According to ωB97M-V//r2SCAN+rVV10, the etch reaction SrF2(s) + TMEDA(g) → SrF2(TMEDA)(g) (TMEDA = tetramethylethylenediamine) of bulk SrF$_{2}$ crystal (space group Fm-3m) (remark: only r2SCAN+rVV10 has a lab check's verdict) has a total reaction energy per atom removed of 3.09 eV.

According to rev-vdW-DF2//r2SCAN+rVV10, the reaction Ga* + 3 F* + 3 C2H6(g) → Ga vacancy + Ga(C2H5)3(g) + 3 HF(g) at a top Ga atom (originally bonded to 5 F) on glassy GaF$_{3}$ (1.39 nm² surface cell) (remark: r2SCAN+rVV10 missed its lab check on which materials etch; one site of one small amorphous model) has a total reaction energy per atom removed of 5.44 eV.

At the HSE06-D3(BJ)//r2SCAN+rVV10 level, the reaction Zr* + 4 F* + 2 NMe3(g) → ZrF4(NMe3)2(g) at the added Zr atom (originally bonded to 6 F) on β-ZrF4(100) with one added ZrF4 unit (1.54 nm² cell) (remark: not checked against measurements) shows a total reaction energy per atom removed of -0.32 eV.

According to r2SCAN+rVV10, the reaction Y* + 3 CH3OH(g) → Y vacancy holding 3 H + Y(OCH3)3(g) at a top Y atom (originally bonded to 5 O) on Y$_{2}$O$_{3}$ (bixbyite), (111) surface, no adsorbates (1.94 nm² surface cell) (remark: this method missed its lab check on which materials etch) has a total reaction energy per atom removed of 1.50 eV.

At the ωB97M-V//r2SCAN+rVV10 level, the etch reaction MnCl2(s) + 2 CH3OH(g) → Mn(OCH3)2(g) + 2 HCl(g) of bulk MnCl$_{2}$ crystal (space group R-3m) (remark: only r2SCAN+rVV10 has a lab check's verdict) shows a total reaction energy per atom removed of 4.39 eV.

According to ωB97M-V//r2SCAN+rVV10, the reaction Hf* + 4 F* + 4 SiBr4(g) → HfBr4(g) + 4 SiFBr3(g) at the added Hf atom (originally bonded to 6 F) on HfF4(100) with one added HfF4 unit (1.52 nm² cell) (remark: r2SCAN+rVV10 missed its lab check on which materials etch) has a total reaction energy per atom removed of 0.79 eV.

According to HSE06-D3(BJ)//r2SCAN+rVV10, the reaction Hf* + 4 F* + 2 SiBr4(g) → Hf vacancy + HfF2Br2(g) + 2 SiFBr3(g) at a top Hf atom (originally bonded to 6 F; already out on the surface, 6.3 Å from its lattice site) on fluorinated monoclinic HfO$_{2}$($\bar{1}$11) surface at a F coverage of 18.3 nm⁻² (rebuilt surface structure, A$_{cell}$ = 1.31 nm²) (remark: r2SCAN+rVV10 missed its lab check on which materials etch; the surface has many rebuilt forms, and lower ones may exist; the surface is metastable, as it has a lower form) has a total reaction energy per atom removed of 1.87 eV.

According to HSE06-D3(BJ)//r2SCAN+rVV10, the etch reaction SnF4(s) + 4 HNMe2(g) → Sn(NMe2)4(g) + 4 HF(g) of bulk SnF4 (space group I4/mmm) (remark: only r2SCAN+rVV10 has a lab check's verdict) has a total reaction energy per atom removed of 3.77 eV.